PBEsol + Boltzmann transport with a constant mean free path gives MnP-type GePt in Pnma, orthorhombic (r2SCAN structure, axes b < a < c) (remark: the same calculation in r2SCAN missed its lab check; the mean Hall coefficient's sign depends on the scattering that is assumed) an ordinary weak-field Hall coefficient at 295 K (negative if electron-like) (field along a) of -0.254 ×10⁻¹⁰ m³/C, an ordinary weak-field Hall coefficient at 295 K (negative if electron-like) (field along b) of -2.84 ×10⁻¹⁰ m³/C, an ordinary weak-field Hall coefficient at 295 K (negative if electron-like) (field along c) of -0.047 ×10⁻¹⁰ m³/C and an ordinary weak-field Hall coefficient at 295 K (negative if electron-like) (averaged over directions) of -1.05 ×10⁻¹⁰ m³/C.
r²SCAN+rVV10 gives a surface Ru atom (bonded to H, 6 Al and 4 Ru, and to Si of the adsorbate; 0.1 Å above the adsorbate-free surface's top heavy atom; one of 2 alike) beside reacted SiH2Cl2 (split into ClSi (on Ru), 2 × H (on Ru) and Cl (on Al and Ru)) on clean RuAl(110) (coverage 1.00 per nm²) (remark: other products may be lower) a bond length Ru-H of 1.76 Å, a shortest bond length Ru-Al of 2.57 Å, a longest bond length Ru-Al of 2.67 Å, a shortest bond length Ru-Ru of 2.96 Å, a longest bond length Ru-Ru of 3.06 Å and a bond length Ru-Si (to the adsorbate) of 2.25 Å.
HSE06 on r²SCAN geometries predicts that an O atom (bonded to 1 In and 2 Ga; 3.23 Å from the defect) at an O vacancy (charge 0; the missing O was bonded to 1 Ga and 2 Zn; nearest metals Ga at 1.5 Å, Zn at 1.7 Å, Zn at 1.9 Å, Ga at 2.7 Å and Ga at 2.7 Å) in melt-quenched amorphous InGaZnO₄ (quench rate 270 K/ps) (remark: such values missed their lab check; a learned potential made the glass; includes a lasting rearrangement of the glass) has a quadrupole coupling C_Q of ¹⁷O of 3.41 MHz.
HSE06+D3(BJ) predicts that a near-interface O dangling bond bonded to two Al for a-Al₂O₃ on 1L-MoS₂ (1.2 Å into the amorphous Al2O3 from interface 1, Fermi level at the VBM of monolayer MoS2, against H2 molecules) (remark: one site in one model; not checked against measurements) has a formation energy from the H-passivated site (charge 0) of 3.27 eV and a formation energy from the H-passivated site (charge -1) of 3.58 eV.
transition-state theory with Eckart tunneling on PBE0-D3(BJ)//ωB97X-D3(BJ) gives the vapor-phase conversion of MoOF₄ and SiCl₃ into MoOF₃ and SiCl₃F by an abstraction mechanism (remark: not checked against measurements; part of the path wasn't followed, so the barrier may be higher; overstated, as the saddle lies below the reactants) a log10 of the rate constant in cm³ molecule⁻¹ s⁻¹ (100 °C, high-pressure limit) of -13.0, a log10 of the rate constant in cm³ molecule⁻¹ s⁻¹ (200 °C, high-pressure limit) of -13.4, a log10 of the rate constant in cm³ molecule⁻¹ s⁻¹ (300 °C, high-pressure limit) of -13.7 and a log10 of the rate constant in cm³ molecule⁻¹ s⁻¹ (400 °C, high-pressure limit) of -13.8.
ωB97M-V//ωB97X-D3(BJ) predicts that the gas-phase dissociative ionization e⁻ + Y(MeCp) → Y⁺ + MeCp + 2 e⁻ (remark: not checked against measurements; a ground state's spin is unsure; spin-contaminated) has a thermochemical threshold energy at 0 K of 10.14 eV.
HSE06 gives a C_N center in 2H-AlN (net spin 0 μB at charge +5 and 1 μB at charge +4, in a metastable form at charge +4) (remark: it has rearranged away from the named sites; an unsure charge correction; such values missed their lab check) an emission width at 0 K (electron capture at charge +5) of 0.50 eV.
HSE06 predicts that substitutional O on the Se site in a freestanding puckered GeSe monolayer (remark: the carrier is lower when delocalised; an unsure charge correction; such values missed their lab check) has a transition level above valence band (+2/0) of -0.57 eV, a transition level below conduction band (+2/0) of 2.48 eV and a transition level relative to the vacuum level (+2/0) of -5.68 eV.